First-principles data

Within DFT-r2SCAN, CsYSTe in R3m, rhombohedral is found to have a lowest optical-branch frequency at the BZ center (negative for an imaginary mode) of 55.02 cm⁻¹, a relative permittivity εr (electronic contribution, averaged over directions) of 5.381, a static refractive index n(0) averaged over directions of 2.320 and an extraordinary minus ordinary refractive index of -0.253.
Within DFT-PBEsol, ditungsten boride in I4/mcm, tetragonal (uniaxially strained by +4.5% along [100], zero transverse strain) is found to have a lowest optical-branch frequency at the BZ center (negative for an imaginary mode) of -77.79 cm⁻¹.
Within WC, NbMo3 in Fm-3m is found to have a lowest optical-branch frequency at the BZ center (negative for an imaginary mode) of 216.0 cm⁻¹.
LuTaS₄ in C2/c, monoclinic was studied in SevenNet-0 (machine-learned potential), where its lowest optical-branch frequency at the BZ center (negative for an imaginary mode) equals 50.18 cm⁻¹.